{"formula": "α-cristobalite SiO2(101) with 2.4 OSiMe3 and 2.4 OH per nm²", "case": "band of the symmetric Si-C stretch of CH3 bonded to Si (one mode per cell) at the reacting site after the step O-H* + SiMe3(NMe2) → O-SiMe3* + HNMe2, 1.6 nm² cell", "xc": "GGA-PBEsol", "remark": "such values missed their lab check in r2SCAN+rVV10; one of several forms of this termination; the product may have lower forms; less sure, as it couples to atoms that were held", "harmonic wavenumber [cm-1]": 592}